{"compound": "tetragonal Mg3SnZn2", "space_group": "No. 123", "method": "PET-MAD-S 1.6 (machine-learned potential)", "remark": "without LO-TO splitting", "highest zone-center phonon [cm⁻¹]": 235}
{"compound": "rhombohedral CuSiSr2", "space_group": "No. 160", "method": "DFT-PBEsol", "remark": "without LO-TO splitting", "highest zone-center phonon [cm⁻¹]": 283}